At the WC level, intermetallic Ti2TaRu3(010) (Cmmm) (13.0-Å-thick slab) shows an average DOS within approximately ±0.2 eV of the Fermi level of 0.632 states/eV per atom. At the DFT (PBEsol) level, ordered Cd0.2Zn0.8S0.4Se0.6(11-20) (R3m) (4.0-Å-thick slab) shows a conduction band minimum below the vacuum level of 3.50 eV. According to r2SCAN meta-GGA, the F_O defect (2-fold site) in Cl1 Gd1 O3 Se1 (Pnma) (sublattice concentration 1/12) has an energy of substitution of -0.23 eV. At the DFT (PBEsol) level, the Hf_Ta defect (8-fold site) in intermetallic Ta2NbW4 (Cm) (sublattice concentration 1/8) shows an energy of substitution of 0.63 eV. At the MACE-MPA-0 (machine-learned potential) level, the neutral S_Se defect (site 2 of 2) in a sheet of S2 Se4 Zr3 (vs. pure elements, 27 atoms/cell) shows an E_f of -0.30 eV. According to AM05, Au3SnSb2 (Fmmm) has an average DOS within approximately ±0.4 eV of the Fermi level of 0.420 states/eV per atom. At the r2SCAN meta-GGA level, the neutral F_i defect in Cd1 Ga2 Se2 Te2 (P1) (supercell of 35 atoms) shows a computed widest gap in the density of states around EF of 1.653 eV and a computed energy gap between occupied and unoccupied states of 0.000 eV. At the rMS-RPBEl level, a (100) film of SrO2 (about 10 Å thick, with S for the outermost O) shows a valence band maximum below the vacuum level of 5.21 eV. According to r2SCAN meta-GGA, the neutral V_Y defect in Y3AgAl3Ge2 (yttrium silver aluminum germanide) (P31m) (vs. pure elements, 27 atoms/cell) has an E_f of 2.67 eV. At the AM05 level, the Li_Pd defect in FeCoPd2P2 (iron cobalt palladium phosphide) (P-4m2) (sublattice concentration 1/8) shows an average DOS within approximately ±0.4 eV of the Fermi level of 0.566 states/eV per atom. At the DFT-LDA level, the (100) surface of Sb5Se5S2 (C2/m) (6.6 Å film) (remark: doubtful: it includes the strain energy of another functional's geometry) shows a surface energy per unit area of 0.46 J m-2. At the r2SCAN meta-GGA level, the Cd_Pd defect (next to 6 Ag, 4 Pd and 2 Sn) in intermetallic Pd3Ag2Sn (C2/m) (sublattice concentration 1/18) shows a lattice constant a of 4.225 Å, a b of 12.46 Å, a c of 3.801 Å, an average nearest-neighbor distance at the 12-coordinate dopant site of 2.906 Å and a lattice volume change on a per-atom basis of 0.908 %. According to r2SCAN meta-GGA, Bi substituting for Pt in Li2PtH6 (Fm-3m) (1 in 8) has a lattice constant a of 6.806 Å, an average nearest-neighbor distance at the 6-coordinate dopant site of 1.955 Å and a lattice volume change on a per-atom basis of 5.214 %. At the BEEF-vdW level, CuSn4 (Ccce) (remark: doubtful: it includes the strain energy of another functional's geometry) shows an E_f of 0.06 eV atom⁻¹. According to r2SCAN meta-GGA, the Pd_Pt defect in intermetallic Pt3In2 (P63/mmc) (sublattice concentration 1/24) has a lattice constant a of 5.613 Å, a c of 13.82 Å, an average nearest-neighbor distance at the 11-coordinate dopant site of 2.828 Å and a lattice volume change on a per-atom basis of -0.062 %. At the r2SCAN meta-GGA level, intermetallic CoPtCu(100) (I4mm) (4.0-Å-thick slab) shows a surface energy per unit area of 2.07 J m-2. At the WC level, Sb substituting for Si in Li2CdSiO4 (Pmn21) (1 in 4) (remark: doubtful: it includes the strain energy of another functional's geometry) shows an energy of substitution of 5.91 eV. At the DFT (PBEsol) level, RhCo6Pt (P4/mmm) shows a magnetic moment per atom of 1.36 μB/atom. At the HSE06 hybrid DFT level, AuCoS2 (P2/c) shows a computed minimum direct band gap of 0.793 eV. At the r2SCAN meta-GGA level, the (10-10) surface of CoPt (P-3m1) (6.9 Å film) (remark: doubtful: the cells may differ in a second way, such as a distortion that only some of them made, so their differences needn't come from the stated change) shows a workfunction of 5.24 eV. At the r2SCAN+D3(BJ) level, the Ge_O defect (site 1 of 3) in Ta2O5 (tantalum oxide) (Pmmn) (10% Ge doping) (remark: doubtful: the moment doesn't fit the electron count, so bands are partly filled on this k-mesh) shows a cell spin magnetic moment of 0.857 Bohr magnetons and a maximum atom-resolved spin moment of 0.294 Bohr magnetons. According to DFT (PBEsol), Nb substituting for Ti (next to 7 Al and 7 Ti) in Ti3Al2 (R-3m) (1 in 21) has an average DOS within approximately ±0.4 eV of the Fermi level of 0.943 states/eV per atom, a degree of spin polarisation around EF of -1.25 %, a cell spin magnetic moment of 5.306 Bohr magnetons and a maximum atom-resolved spin moment of 0.416 Bohr magnetons. At the r2SCAN meta-GGA level, HfTe4 (hafnium telluride) (P4/mcc) shows a cell volume per atom of 32.3 Å3/atom. According to DFT (PBEsol), TiGe2 (titanium germanide) (P21/m) has a computed bandgap energy of 0.00 eV. As measured, TiGe2 (Fddd) has a band gap of 0 eV (metallic, no gap). According to DFT (PBEsol), the (100) surface of W6Mo (I4/mmm) (4.7 Å film) has an average DOS within approximately ±0.2 eV of the Fermi level of 1.244 states/eV per atom. At the DFT (PBEsol) level, ordered Ga0.5Al0.5P0.25Sb0.75 (Cm) shows a CBM effective mass of 0.09 mₑ. At the DFT (PBEsol) level, LiGdO2 (lithium gadolinium oxide) (Pnma) shows a magnetic moment per atom of 1.75 μB/atom. According to HSE06 hybrid DFT, intermetallic CoRh3Cu4Al8 (Imm2) (remark: doubtful: it includes the strain energy of another functional's geometry) has a mixing enthalpy with respect to Cmme RhCuAl2 and Cmme CoCuAl2 of 4.182 meV per atom. At the PET-OMat-S (machine-learned potential) level, ScIrCoIn (F-43m) shows a polycrystalline longitudinal sound velocity of 4.735 km s⁻¹, an isotropic aggregate VS of 2.444 km s⁻¹ and a θD from the mean sound velocity of 322.4 K. According to DFT-LDA, Pb5SSe2Te2 (I4mm) has a directional harmonic mean hole mass ⟨1/mh*⟩⁻¹ of 0.307 mₑ. At the r2SCAN meta-GGA level, Mg1 Pb3 S2 Se2 (R-3m) shows an E_f of -0.86 eV atom⁻¹. According to HSE06 hybrid DFT, intermetallic MnAl3(100) (P42/mnm) (6.2-Å-thick slab) (remark: doubtful: it includes the strain energy of another functional's geometry) has a surface energy per unit area of 1.07 J m-2.